1. orthorhombic barium indate, aluminum-for-indium substitution (Al<sub>In</sub>) (4-fold site), 1 of 8 replaced: PET-OMat-S+D3(BJ) (machine-learned potential) ΔE<sub>sub</sub> -3.75 eV
2. Fr<sub>2</sub>ZnSe<sub>2</sub> [Ibam], mercury-for-zinc substitution (Hg<sub>Zn</sub>), 1 of 6 replaced: DFT-HSE06 (remark: doubtful: it includes the strain energy of another functional's geometry) ΔE<sub>sub</sub> 1.08 eV